Relaxed structures from a DFT study of monolayer HfSe2 on a polar monolayer of α-In2Se3-type Al2Se3; 1×1 on 1×1 cells, the polar layer strained to fit

They can include metastable forms, forms that only their symmetry keeps from distorting, and reference structures, such as a clean host or a free molecule. Many lattices were held, and may come from another functional.

A free-standing sheet (2 Al and 3 Se atoms), relaxed in r2SCAN+rVV10:
5
Lattice="3.2462 -1.8742 0 3.2462 1.8742 0 0 0 21" pbc="T T F"
Se 0 0 7.396
Al 2.164 0 8.511
Se 2.164 0 10.811
Al 4.328 0 12.398
Se 0 0 13.604

A free-standing sheet (2 Al and 3 Se atoms), relaxed in rev-vdW-DF2:
5
Lattice="3.2338 -1.867 0 3.2338 1.867 0 0 0 21" pbc="T T F"
Se 0 0 7.348
Al 2.156 0 8.501
Se 2.156 0 10.824
Al 4.312 0 12.413
Se 0 0 13.651

A free-standing sheet (2 Al, 1 Hf and 5 Se atoms), loosely relaxed in rev-vdW-DF2:
8
Lattice="3.2338 -1.867 0 3.2338 1.867 0 0 0 27" pbc="T T F"
Se 4.312 0 6.899
Al 0 0 8.052
Se 0 0 10.375
Al 2.156 0 11.964
Se 4.312 0 13.204
Se 4.312 0 16.935
Hf 0 0 18.517
Se 2.156 0 20.099

A free-standing sheet (2 Al, 1 Hf and 5 Se atoms), loosely relaxed in rev-vdW-DF2:
8
Lattice="3.2338 -1.867 0 3.2338 1.867 0 0 0 27" pbc="T T F"
Se 4.312 0 7.174
Al 0 0 8.327
Se 0 0 10.65
Al 2.156 0 12.238
Se 4.312 0 13.479
Se 2.156 0 16.703
Hf 4.312 0 18.288
Se 0 0 19.869

A free-standing sheet (2 Al, 1 Hf and 5 Se atoms), loosely relaxed in rev-vdW-DF2:
8
Lattice="3.2338 -1.867 0 3.2338 1.867 0 0 0 27" pbc="T T F"
Se 4.312 0 7.212
Al 0 0 8.365
Se 0 0 10.689
Al 2.156 0 12.276
Se 4.312 0 13.517
Se 2.156 0 16.64
Hf 0 0 18.223
Se 4.312 0 19.806

A free-standing sheet (2 Al, 1 Hf and 5 Se atoms), loosely relaxed in rev-vdW-DF2:
8
Lattice="3.2338 -1.867 0 3.2338 1.867 0 0 0 27" pbc="T T F"
Se 4.312 0 7.19
Al 0 0 8.343
Se 0 0 10.667
Al 2.156 0 12.254
Se 4.312 0 13.495
Se 0 0 16.676
Hf 4.312 0 18.261
Se 2.156 0 19.843

A free-standing sheet (2 Al, 1 Hf and 5 Se atoms), loosely relaxed in rev-vdW-DF2:
8
Lattice="3.2338 -1.867 0 3.2338 1.867 0 0 0 27" pbc="T T F"
Se 4.312 0 6.9
Al 0 0 8.053
Se 0 0 10.376
Al 2.156 0 11.965
Se 4.312 0 13.205
Se 4.312 0 16.933
Hf 2.156 0 18.515
Se 0 0 20.097

A free-standing sheet (2 Al, 1 Hf and 5 Se atoms), relaxed in r2SCAN+rVV10:
8
Lattice="3.2462 -1.8742 0 3.2462 1.8742 0 0 0 27" pbc="T T F"
Se 4.328 0 7.254
Al 0 0 8.368
Se 0 0 10.669
Al 2.164 0 12.255
Se 4.328 0 13.462
Se 0 0 16.668
Hf 2.164 0 18.227
Se 4.328 0 19.786

A free-standing sheet (2 Al, 1 Hf and 5 Se atoms), loosely relaxed in rev-vdW-DF2:
8
Lattice="3.2338 -1.867 0 3.2338 1.867 0 0 0 27" pbc="T T F"
Se 2.156 0 7.201
Al 0 0 8.447
Se 4.312 0 10.03
Al 4.312 0 12.359
Se 2.156 0 13.507
Se 4.312 0 16.65
Hf 0 0 18.238
Se 2.156 0 19.819

A free-standing sheet (2 Al, 1 Hf and 5 Se atoms), loosely relaxed in rev-vdW-DF2:
8
Lattice="3.2338 -1.867 0 3.2338 1.867 0 0 0 27" pbc="T T F"
Se 2.156 0 6.892
Al 0 0 8.134
Se 4.312 0 9.721
Al 4.312 0 12.046
Se 2.156 0 13.197
Se 2.156 0 16.942
Hf 4.312 0 18.526
Se 0 0 20.108

A free-standing sheet (2 Al, 1 Hf and 5 Se atoms), loosely relaxed in rev-vdW-DF2:
8
Lattice="3.2338 -1.867 0 3.2338 1.867 0 0 0 27" pbc="T T F"
Se 2.156 0 7.173
Al 0 0 8.421
Se 4.312 0 10.002
Al 4.312 0 12.332
Se 2.156 0 13.48
Se 0 0 16.695
Hf 2.156 0 18.284
Se 4.312 0 19.864

A free-standing sheet (2 Al, 1 Hf and 5 Se atoms), loosely relaxed in rev-vdW-DF2:
8
Lattice="3.2338 -1.867 0 3.2338 1.867 0 0 0 27" pbc="T T F"
Se 2.156 0 6.892
Al 0 0 8.134
Se 4.312 0 9.721
Al 4.312 0 12.046
Se 2.156 0 13.197
Se 2.156 0 16.942
Hf 0 0 18.526
Se 4.312 0 20.108

A free-standing sheet (2 Al, 1 Hf and 5 Se atoms), loosely relaxed in rev-vdW-DF2:
8
Lattice="3.2338 -1.867 0 3.2338 1.867 0 0 0 27" pbc="T T F"
Se 2.156 0 7.163
Al 0 0 8.409
Se 4.312 0 9.991
Al 4.312 0 12.321
Se 2.156 0 13.47
Se 4.312 0 16.713
Hf 2.156 0 18.302
Se 0 0 19.881

A free-standing sheet (2 Al, 1 Hf and 5 Se atoms), relaxed in r2SCAN+rVV10:
8
Lattice="3.2462 -1.8742 0 3.2462 1.8742 0 0 0 27" pbc="T T F"
Se 2.164 0 7.247
Al 0 0 8.454
Se 4.328 0 10.039
Al 4.328 0 12.342
Se 2.164 0 13.454
Se 0 0 16.678
Hf 4.328 0 18.238
Se 2.164 0 19.796

A free-standing sheet (2 Al, 1 Hf and 5 Se atoms), relaxed in rev-vdW-DF2:
8
Lattice="3.2338 -1.867 0 3.2338 1.867 0 0 0 27" pbc="T T F"
Se 4.312 0 7.226
Al 0 0 8.379
Se 0 0 10.703
Al 2.156 0 12.29
Se 4.312 0 13.53
Se 0 0 16.616
Hf 2.156 0 18.2
Se 4.312 0 19.783

A free-standing sheet (2 Al, 1 Hf and 5 Se atoms), relaxed in rev-vdW-DF2:
8
Lattice="3.2338 -1.867 0 3.2338 1.867 0 0 0 27" pbc="T T F"
Se 2.156 0 7.21
Al 0 0 8.455
Se 4.312 0 10.039
Al 4.312 0 12.367
Se 2.156 0 13.516
Se 0 0 16.636
Hf 4.312 0 18.223
Se 2.156 0 19.804

A free-standing sheet (2 Al and 3 Se atoms), relaxed in optB86b-vdW:
5
Lattice="3.229 -1.8642 0 3.229 1.8642 0 0 0 21" pbc="T T F"
Se 0 0 7.346
Al 2.153 0 8.502
Se 2.153 0 10.824
Al 4.305 0 12.413
Se 0 0 13.653

A free-standing sheet (2 Al, 1 Hf and 5 Se atoms), relaxed in optB86b-vdW:
8
Lattice="3.229 -1.8642 0 3.229 1.8642 0 0 0 27" pbc="T T F"
Se 4.305 0 7.217
Al 0 0 8.373
Se 0 0 10.696
Al 2.153 0 12.284
Se 4.305 0 13.526
Se 0 0 16.623
Hf 2.153 0 18.209
Se 4.305 0 19.794

A free-standing sheet (2 Al, 1 Hf and 5 Se atoms), relaxed in optB86b-vdW:
8
Lattice="3.229 -1.8642 0 3.229 1.8642 0 0 0 27" pbc="T T F"
Se 2.153 0 7.203
Al 0 0 8.45
Se 4.305 0 10.033
Al 4.305 0 12.361
Se 2.153 0 13.513
Se 0 0 16.64
Hf 4.305 0 18.229
Se 2.153 0 19.812
